DFT results

PBEsol+DMFT gives Mn3FeNi12 in Im-3m a maximum PM-phase persistent d-shell moment of 3.366 μB and a largest unscreened (instantaneous) d-shell local moment of 3.561 μB. PBEsol+DMFT gives Fe₆InGe in P4/mmm, no. 123 (under +1.5% shear between [110] and [001]) a maximum PM-phase persistent d-shell moment of 1.907 μB and a largest unscreened (instantaneous) d-shell local moment of 2.369 μB. PBEsol+DMFT gives LaCoGaSi in Cmcm (on the lattice of LaPtGaSi) a maximum PM-phase persistent d-shell moment of 0.233 μB, a largest unscreened (instantaneous) d-shell local moment of 1.422 μB and a quasiparticle mass renormalisation of 1.247. PBEsol+DMFT predicts that L21 ZrCo₂Ga (under biaxial strain of +2% in the (001) plane, other dimensions fixed) has a maximum PM-phase persistent d-shell moment of 0.434 μB, a largest unscreened (instantaneous) d-shell local moment of 1.460 μB and a quasiparticle mass renormalisation of 1.854. PBEsol+DMFT gives Nb2AlC MAX phase in P63/mmc (+3.6% uniaxial strain along [11-20]) a maximum PM-phase persistent d-shell moment of 0.089 μB, a largest unscreened (instantaneous) d-shell local moment of 1.698 μB and a quasiparticle mass renormalisation of 1.081. PBEsol+DMFT predicts that Co5In2Ni in R3m (+1% biaxial strain in the (10-10) plane) has a maximum PM-phase persistent d-shell moment of 1.212 μB, a largest unscreened (instantaneous) d-shell local moment of 1.752 μB and a quasiparticle mass renormalisation of 2.786. PBEsol+DMFT predicts that CoNiAg₆ in Cmmm, no. 65 has a maximum PM-phase persistent d-shell moment of 1.768 μB and a largest unscreened (instantaneous) d-shell local moment of 1.923 μB. PBEsol+DMFT predicts that D023 MnPd₃ ((100) in-plane biaxial strain of -1%) has a maximum PM-phase persistent d-shell moment of 4.108 μB and a largest unscreened (instantaneous) d-shell local moment of 4.186 μB. PBEsol+DMFT predicts that Nb₆Pd₇ in R-3m, no. 166 has a maximum PM-phase persistent d-shell moment of 0.416 μB, a largest unscreened (instantaneous) d-shell local moment of 1.865 μB and a quasiparticle mass renormalisation of 1.192. PBEsol+DMFT predicts that ZrScFe₇ in Cm, no. 8 has a maximum PM-phase persistent d-shell moment of 1.448 μB, a largest unscreened (instantaneous) d-shell local moment of 2.208 μB and a quasiparticle mass renormalisation of 2.796. PBEsol+DMFT gives Ta5W4Ru in P4/mmm a maximum PM-phase persistent d-shell moment of 0.025 μB, a largest unscreened (instantaneous) d-shell local moment of 1.496 μB and a quasiparticle mass renormalisation of 1.013. PBEsol+DMFT predicts that FeCoPt4Ni4 in P4mm has a maximum PM-phase persistent d-shell moment of 2.581 μB and a largest unscreened (instantaneous) d-shell local moment of 2.799 μB.